formula	symmetry	functional	result
Mn5CoNi	No. 160	PBEsol+DMFT	maximum dynamically screened moment of a d shell in the paramagnetic state 0.685 μ_B; maximum equal-time d-shell moment 2.160 μ_B; ratio of the quasiparticle effective mass to the band mass 1.716
Hf2NbGe2	No. 127	PBEsol+DMFT	calculated E_g 0.00 eV